DFT results

Crystal & Symmetry & Case & Method & Remark & Result \\
\hline
low quartz (silica) & - & interstitial H neighboring interstitial H, net spin 1 μB at charge -1 and 0 μB at charge -2 & HISS & one charge is never the lowest (negative U); the pair isn't bound at some charges; one vibration describes it poorly; such values missed their lab check & Huang-Rhys parameter for charge state -1, from the relaxed geometry of charge state -2 74; effective phonon energy at charge -1, -1/-2 configuration coordinate 33 meV; Huang-Rhys parameter for charge state -2, from the relaxed geometry of charge state -1 51; effective phonon energy at charge -2, -1/-2 configuration coordinate 51 meV; emission bandwidth at 0 K for hole capture by a center of charge -2 0.63 eV \\
diamond cubic silicon & - & interstitial Au, net spin 0 μB at charge +1 and 1 μB at charge 0 & HISS & one charge is never the lowest (negative U); one vibration describes it poorly; from an extrapolated curve; such values missed their lab check & Huang-Rhys parameter for charge state 0, from the relaxed geometry of charge state +1 21 \\
baddeleyite-type hafnia & - & N on the O site neighboring interstitial H, on the O site with 4 Hf neighbours at a mean 2.20 Å, net spin 1 μB at charge -1 and 0 μB at charge -2, in a metastable form at charge -1 & HISS & one charge is never the lowest (negative U); the pair isn't bound at some charges; one vibration describes it poorly; such values missed their lab check & Huang-Rhys parameter for charge state -1, from the relaxed geometry of charge state -2 53; effective phonon energy at charge -1, -1/-2 configuration coordinate 32 meV; Huang-Rhys parameter for charge state -2, from the relaxed geometry of charge state -1 49; effective phonon energy at charge -2, -1/-2 configuration coordinate 41 meV; PL band width W(0 K) for electron capture by the -1 state 0.61 eV \\
InGaZnO4 & P2/m & Sn on Ga's site next to a vacancy of O, with its cations ordered, on the O site with 1 Ga + 3 In neighbours at a mean 2.15 Å, net spin 0 μB at charge +3 and 1 μB at charge +2, in a metastable form at charge +2 & DFT (r2SCAN) & one charge is never the lowest (negative U); the pair isn't bound at some charges; one vibration describes it poorly; such values missed their lab check & Huang-Rhys parameter for charge state +3, from the relaxed geometry of charge state +2 66; effective phonon energy at charge +3, +3/+2 configuration coordinate 17 meV; effective phonon energy at charge +2, +3/+2 configuration coordinate 20 meV \\
beta-silicon nitride & - & Sb on the Si site, net spin 1 μB at charge -2 and 0 μB at charge -3 & DD-r²SCAN & it has rearranged away from the named sites; one vibration describes it poorly; such values missed their lab check & Huang-Rhys parameter for charge state -2, from the relaxed geometry of charge state -3 36; effective phonon energy at charge -2, -2/-3 configuration coordinate 41 meV; Huang-Rhys parameter for charge state -3, from the relaxed geometry of charge state -2 23; effective phonon energy at charge -3, -2/-3 configuration coordinate 46 meV; emission bandwidth at 0 K for hole capture by a center of charge -3 0.47 eV \\
alpha-Al2O3 & R-3c & Ir on Al's site, net spin 2 μB at charge -2 and 1 μB at charge -3 & DFT (r2SCAN) & one charge is never the lowest (negative U); the spin is unsure; one vibration describes it poorly; from an extrapolated curve; such values missed their lab check & Huang-Rhys parameter for charge state -3, from the relaxed geometry of charge state -2 92 \\
monoclinic gallium(III) oxide & - & interstitial C, net spin 0 μB at charge 0 and 1 μB at charge -1, in a metastable form at charge 0 & DFT (r2SCAN) & a lower electronic state was found; one vibration describes it poorly; from an extrapolated curve; such values missed their lab check & Huang-Rhys parameter for charge state -1, from the relaxed geometry of charge state 0 79 \\
4H-silicon carbide & - & interstitial B, net spin 0 μB at charge +3 and 1 μB at charge +2, in a metastable form at charge +2 & DD-r²SCAN & one vibration describes it poorly; such values missed their lab check & Huang-Rhys parameter for charge state +3, from the relaxed geometry of charge state +2 16; effective phonon energy at charge +3, +3/+2 configuration coordinate 58 meV; effective phonon energy at charge +2, +3/+2 configuration coordinate 53 meV; emission bandwidth at 0 K for hole capture by a center of charge +2 0.40 eV \\
2H-aluminum nitride & - & Sn on the Al site, net spin 1 μB at charge 0 and 0 μB at charge -1 & DD-r²SCAN & one charge is never the lowest (negative U); one vibration describes it poorly; such values missed their lab check & Huang-Rhys parameter for charge state 0, from the relaxed geometry of charge state -1 33; effective phonon energy at charge 0, 0/-1 configuration coordinate 36 meV; Huang-Rhys parameter for charge state -1, from the relaxed geometry of charge state 0 27; effective phonon energy at charge -1, 0/-1 configuration coordinate 50 meV; emission bandwidth at 0 K for hole capture by a center of charge -1 0.51 eV \\
wurtzite gallium nitride & P6$_3$mc, #186 & interstitial F, net spin 0 μB at charge +1 and 1 μB at charge 0 & HISS & a lower electronic state was found; one charge is never the lowest (negative U); one vibration describes it poorly; such values missed their lab check & Huang-Rhys parameter for charge state +1, from the relaxed geometry of charge state 0 72; effective phonon energy at charge +1, +1/0 configuration coordinate 27 meV; effective phonon energy at charge 0, +1/0 configuration coordinate 37 meV \\
m-zirconium dioxide & - & S on the O site, on the O site with 3 Zr neighbours at a mean 2.09 Å, net spin 0 μB at charge +6 and 1 μB at charge +5, in a metastable form at charge +6 & DD-r²SCAN & it has rearranged away from the named sites; one charge is never the lowest (negative U); an unsure charge correction; one vibration describes it poorly; such values missed their lab check & Huang-Rhys parameter for charge state +6, from the relaxed geometry of charge state +5 79; effective phonon energy at charge +6, +6/+5 configuration coordinate 38 meV; Huang-Rhys parameter for charge state +5, from the relaxed geometry of charge state +6 55; effective phonon energy at charge +5, +6/+5 configuration coordinate 41 meV \\